First-principles data

At the a collision-limit estimate on ωB97M(2)//PBE0-D3(BJ) level, the gas-phase reaction GeH3Et → GeH2Et + H (remark: not checked against measurements) shows a log10 of the upper limit to the high-pressure-limit rate constant (s⁻¹) at 200 °C of -22.6, a log10 of the upper limit to the high-pressure-limit rate constant (s⁻¹) at 300 °C of -15.7 and a log10 of the upper limit to the high-pressure-limit rate constant (s⁻¹) at 400 °C of -10.8.